{"formula": "trigonal MgSe3Zn2", "sg": "P3m1, No. 156", "case": "fixed MgZn2S3 cell", "xc": "HSE06@PBE", "calculated smallest direct gap [eV]": 3.236}
{"formula": "kalsilite (AlKO4Si)", "sg": "P63, No. 173", "xc": "PBEsol", "calculated smallest direct gap [eV]": 4.614}
{"formula": "pyrite-type ruthenium diselenide", "xc": "GW (G₀W₀@PBE)", "remark": "doubtful: the gap is so narrow that the bands may be crossed or inverted", "calculated smallest direct gap [eV]": 0.334}
{"formula": "t-zirconium(IV) oxide", "case": "at a pressure of 6 GPa", "experimental value": "ZrO2 (tetragonal, P42/nmc): smallest direct gap 5.87 eV (film, nanostructure, 5 nm layers in Al2O3 nanolaminate, Al2O3 absorption subtracted, optical transmission and reflection)", "xc": "GW (G₀W₀@PBE)", "calculated smallest direct gap [eV]": 5.689}
{"formula": "orthorhombic zirconium orthogermanate (ZrGeO4)", "sg": "P21212, No. 18", "xc": "PBE", "calculated smallest direct gap [eV]": 2.870}
{"formula": "orthorhombic AsGa3P2", "sg": "Imm2, No. 44", "xc": "PBE", "calculated smallest direct gap [eV]": 1.045}
{"formula": "MoSeTe", "sg": "P-6m2", "xc": "GLLB-SC", "calculated smallest direct gap [eV]": 0.729}
{"formula": "hexagonal B3GaN2P2", "sg": "P-6m2, No. 187", "case": "fixed AlB3N2P2 cell", "xc": "GFN1-xTB (tight binding)", "calculated smallest direct gap [eV]": 0.294}
{"formula": "monoclinic Al2O7Zr2", "sg": "C2/m, No. 12", "xc": "MS2", "calculated smallest direct gap [eV]": 3.945}
{"formula": "trigonal ordered MoSe0.25Te1.75", "sg": "P3m1, No. 156", "case": "(0001) in-plane biaxial strain of +0.5%", "xc": "HSE06@PBE", "calculated smallest direct gap [eV]": 1.030}
{"formula": "orthorhombic GeO6Si2", "sg": "C222, No. 21", "case": "(100) in-plane biaxial strain of -2%", "xc": "LDA", "calculated smallest direct gap [eV]": 4.802}
{"formula": "cubic beryllium difluoride (BeF2)", "sg": "Fm-3m, No. 225", "xc": "GW (G₀W₀@PBE)", "calculated smallest direct gap [eV]": 10.60}
{"formula": "GaAlBN3", "sg": "P3m1", "case": "at 12 GPa", "xc": "HSE06@PBE", "calculated smallest direct gap [eV]": 4.926}
{"formula": "monoclinic Al3GaIn2P6", "sg": "Cm, No. 8", "xc": "LDA", "calculated smallest direct gap [eV]": 1.458}
{"formula": "orthorhombic ordered Sn0.25Ge0.75O2", "sg": "Immm, No. 71", "case": "+2.4% axial strain along [010] at fixed cross-section", "xc": "HSE06@PBE", "calculated smallest direct gap [eV]": 2.723}
{"formula": "zinc-blende cadmium(II) telluride", "case": "(111) in-plane biaxial strain of -1%", "experimental value": "unstrained CdTe (β, F-43m): band gap 1.44 eV (300 K)", "xc": "B3LYP", "calculated smallest direct gap [eV]": 1.677}